Calculated properties

[r2SCAN] Co7Ge (Pmm2): E_f = 0.0 eV per atom
[r2SCAN+rVV10] PaGeSe3 (Pmc21): E_f = -1.0 eV per atom
[r2SCAN+rVV10] Ta4BaS8 (P-1): E_f = -1.4 eV per atom
[r2SCAN+U] W4VO12 (Fmmm): E_f = -2.1 eV per atom
[r2SCAN+rVV10] NpCu2Li2Te4 (C2/m): E_f = -0.8 eV per atom
[r2SCAN] MgCu2-type Pt2Ba: E_f = -0.9 eV per atom
[r2SCAN] In6CdRb (P4/mmm): E_f = -0.2 eV per atom
[r2SCAN+U+rVV10] CrTl2Cl5 (P4/mmm): E_f = -1.3 eV per atom
[r2SCAN] Sn2VTa5 (P-4m2): E_f = -0.1 eV per atom
[r2SCAN+rVV10] PtLaSb (P3m1): E_f = -1.3 eV per atom
[r2SCAN+U] PtCoAgO4 (Imma): E_f = -0.8 eV per atom
[r2SCAN] Cs2SrC2O6 (R-3m): E_f = -2.1 eV per atom
[r2SCAN+U] WVPbO6 (C2): E_f = -2.1 eV per atom
[r2SCAN] NbMn4Ni15 (P4/mmm): E_f = -0.2 eV per atom
[r2SCAN] ZnCuTiHf (F-43m): E_f = -0.1 eV per atom
[r2SCAN] ZrTa3 (Cmmm): E_f = 0.1 eV per atom
[r2SCAN+rVV10] HfAg3RbSe4 (P-43m): E_f = -0.8 eV per atom
[r2SCAN] TcNaF6 (R-3): E_f = -2.5 eV per atom
[r2SCAN] Pt4Sc3Ge4 (Immm): E_f = -1.0 eV per atom
[r2SCAN] InAu6Zr (C2/m): E_f = -0.3 eV per atom
[r2SCAN] Ca2PoF2 (I4/mmm): E_f = -3.2 eV per atom
[r2SCAN+rVV10] C14H10ClP (P21): E_f = 0.0 eV per atom
[r2SCAN] AlRh4Mg3 (R-3m): E_f = -0.7 eV per atom
[r2SCAN] Pd4Ti3P4 (Pm): E_f = -0.9 eV per atom